| compound | symmetry | system | functional | result |
|---|---|---|---|---|
| AgCuS | Pnma | (100) surface, 4.0 Å film | PET-OMat-S (machine-learned potential) | surface energy 0.57 J/m² |
| Hf5Si3 | P63/mcm | Lu substituting for Hf (8-fold site), 1 in 20 | DFT (r2SCAN) | lattice constant a 7.874 Å; lattice constant c 5.501 Å; mean distance from the doped site to its 8 nearest neighbours 2.810 Å; change in volume per atom 0.704 % |